First-principles data

With SCAN+rVV10, we obtain for the AsRu$_{5}$Ta$_{2}$(1 0 0) surface (Pbam, orthorhombic) (13.5 Å slab) (remark: doubtful: it includes the strain energy of another functional's geometry) a surface formation energy of 3.0 J/m^2. Calculations on the dinickel boride(0 0 1) surface (Pnma, orthorhombic) (9.3 Å slab) with LDA (remark: doubtful: it includes the strain energy of another functional's geometry) yield a surface formation energy of 2.6 J/m^2. With r²SCAN, we obtain for the InMgZn(11$\bar{2}$0) surface (P$\bar{6}$m2, hexagonal) (6.9 Å slab) a surface formation energy of 0.7 J/m^2. Calculations on the Br$_{2}$Cl$_{4}$Cs$_{2}$Hf(1 0 0) surface (C2/m, monoclinic) (19.1 Å slab) with PET-MAD-S 1.6 (machine-learned potential) yield a surface formation energy of 0.1 J/m^2. With BLYP, we obtain for the Al$_{2}$AuTi$_{3}$(0 1 0) surface (Cmmm, orthorhombic) (5.9 Å slab) (remark: doubtful: it includes the strain energy of another functional's geometry) a surface formation energy of 1.3 J/m^2. With r²SCAN, we obtain for the Ga$_{2}$Hf$_{6}$Pd(10$\bar{1}$0) surface (P$\bar{6}$2m, hexagonal) (20.2 Å slab) a surface formation energy of 2.1 J/m^2. With PBEsol, we obtain for the (001) surface of UTcC2 (Pnma) (16.4 Å film) a surface formation energy of 3.0 J/m^2. With optB88-vdW, we obtain for the Ag$_{4}$CaP$_{2}$(0 0 1) surface (P4$_{2}$/mnm, tetragonal) (8.2 Å slab) (remark: doubtful: it includes the strain energy of another functional's geometry) a surface formation energy of 0.9 J/m^2. Calculations on the (11-20) surface of Mn2AuC (R-3m) (8.6 Å film) with r²SCAN (remark: doubtful) yield a surface formation energy of 1.8 J/m^2. Calculations on the Ga$_{2}$Ni$_{5}$Si(1 0 0) surface (I4/mmm, tetragonal) (5.4 Å slab) with HSE06 (remark: doubtful: it includes the strain energy of another functional's geometry) yield a surface formation energy of 1.7 J/m^2. Calculations on the AgNi$_{3}$Sn$_{3}$(0 1 0) surface (Cm, monoclinic) (10.2 Å slab) with r2SCAN+rVV10 (remark: doubtful: it includes the strain energy of another functional's geometry) yield a surface formation energy of 1.3 J/m^2. Calculations on the BaPtSiSr(11$\bar{2}$0) surface (R3m, rhombohedral) (6.4 Å slab) with HSE06 (remark: doubtful: it includes the strain energy of another functional's geometry) yield a surface formation energy of 0.6 J/m^2. Calculations on the Al$_{4}$Pd$_{5}$Ta(1 1 0) surface (P4/mmm, tetragonal) (4.2 Å slab) with r²SCAN yield a surface formation energy of 1.6 J/m^2. Calculations on the FeHf$_{3}$Rh$_{2}$(1 0 1) surface (P4/mmm, tetragonal) (11.9 Å slab) with LDA (remark: doubtful: it includes the strain energy of another functional's geometry) yield a surface formation energy of 2.7 J/m^2. With r²SCAN, we obtain for the (010) surface of TiW2NbO8 (Cmmm) (10.3 Å film) a surface formation energy of 1.3 J/m^2. Calculations on the (11-20) surface of CsIF6 (R-3) (16.2 Å film) with HISS (remark: doubtful: it includes the strain energy of another functional's geometry) yield a surface formation energy of -0.3 J/m^2. With SCAN, we obtain for the barium hydride nitride(11$\bar{2}$0) surface (P$\bar{3}$m1, trigonal) (9.6 Å slab) (remark: doubtful: it includes the strain energy of another functional's geometry) a surface formation energy of 0.6 J/m^2. With r²SCAN, we obtain for the AuInPd$_{2}$Sc$_{4}$(11$\bar{2}$0) surface (R$\bar{3}$m, rhombohedral) (7.1 Å slab) a surface formation energy of 1.2 J/m^2. With HSE06, we obtain for the Ba$_{2}$H$_{2}$Te(1 0 0) surface (I4/mmm, tetragonal) (13.0 Å slab) a surface formation energy of 0.7 J/m^2. Calculations on the Ca$_{2}$Pd$_{6}$Sb$_{3}$(10$\bar{1}$0) surface (P$\bar{6}$2m, hexagonal) (19.7 Å slab) with r²SCAN yield a surface formation energy of 0.7 J/m^2. With r²SCAN, we obtain for the Ag$_{2}$RaS$_{4}$Sn(0 1 0) surface (I222, orthorhombic) (14.5 Å slab) a surface formation energy of 0.3 J/m^2. Calculations on the copper cadmium germanium sulfide(1 0 0) surface (I$\bar{4}$2m, tetragonal) (10.9 Å slab) with r²SCAN yield a surface formation energy of 0.9 J/m^2. Calculations on the I$_{3}$K$_{2}$Na(1 0 0) surface (Immm, orthorhombic) (7.2 Å slab) with r²SCAN yield a surface formation energy of 0.2 J/m^2. Calculations on the Al$_{3}$As$_{2}$Sb(10$\bar{1}$0) surface (P6$_{3}$mc, hexagonal) (7.1 Å slab) with PBEsol yield a surface formation energy of 0.6 J/m^2.